According to r²SCAN, monoclinic LiC$_2$S$_2$ in C2/m has a lowest optical phonon at the zone centre (negative if imaginary) of 53.36 cm⁻¹, a mean electronic relative permittivity of 4.843 and a long-wavelength refractive index (mean over directions) of 2.201.
At the PET-MAD-S 1.6 (machine-learned potential) level, Pd2B in Pnnm (-3.6% biaxial strain in the (100) plane) shows a lowest optical phonon at the zone centre (negative if imaginary) of 79.89 cm⁻¹.
According to LDA, tetragonal TaGeAs in I4mm has a lowest optical phonon at the zone centre (negative if imaginary) of 163.5 cm⁻¹.
According to r²SCAN, trigonal CdHg$_5$Se$_3$Te$_3$ in P3m1 has a lowest optical phonon at the zone centre (negative if imaginary) of 14.30 cm⁻¹.
At the GFN1-xTB (tight binding) level, orthorhombic boron nitride in Fmm2 (+2.25% shear, axes [001] and [100]) shows a lowest optical phonon at the zone centre (negative if imaginary) of 635.6 cm⁻¹.
According to PET-MAD-S 1.6+D3(BJ) (machine-learned potential), rhombohedral Li$_2$AgBiCl$_6$ in R3 has a lowest optical phonon at the zone centre (negative if imaginary) of 59.21 cm⁻¹.
At the HSE06 level, tetragonal WRu$_3$Al$_2$ in P4/mmm (biaxial ε$_∥$ = +1%, (100) plane) shows a lowest optical phonon at the zone centre (negative if imaginary) of 108.2 cm⁻¹.
At the PET-OMat-S+D3(BJ) (machine-learned potential) level, 3R-silver indium oxide (under uniaxial strain of -1% in the [11-20] direction) shows a lowest optical phonon at the zone centre (negative if imaginary) of 77.05 cm⁻¹.
At the HSE06 level, Cd3ZnTe4 in Amm2 (-1.5% uniaxial strain along [100]) shows a lowest optical phonon at the zone centre (negative if imaginary) of 31.24 cm⁻¹.
According to PBEsol, BeAg2GeTe3Se in #1 has a lowest optical phonon at the zone centre (negative if imaginary) of 28.63 cm⁻¹.
According to PBEsol, rhombohedral Cd$_2$HfSnO$_6$ in R3 has a lowest optical phonon at the zone centre (negative if imaginary) of 79.03 cm⁻¹, a mean electronic relative permittivity of 4.997, a long-wavelength refractive index (mean over directions) of 2.236 and a birefringence (extraordinary less ordinary index) of -0.062.
At the r²SCAN level, tetragonal TiZrSn$_2$As$_2$ in P4mm (keeping the TiZrSn$_2$Sb$_2$ lattice) shows a lowest optical phonon at the zone centre (negative if imaginary) of -46.42 cm⁻¹.